Simulation summary

Sc₂Te (P4/nmm) was studied in HSE03 (remark: doubtful: it relaxed to a cell whose proportions differ from the given one's by over 8%), where its calculated band gap equals 0.00 eV.